DFT results

N(CH$_3$)$_2$* on Al/Sc-terminated Al$_3$Sc(111), slab area 1.16 × 10⁻¹⁴ cm² per cell by rev-vdW-DF2 (remark: not checked against measurements; the surface itself rearranges) → adlayer energy of formation normalized per adsorbate, 6.0 adsorbates per nm², reference gases CH$_4$, NH$_3$ and H$_2$ 1.59 eV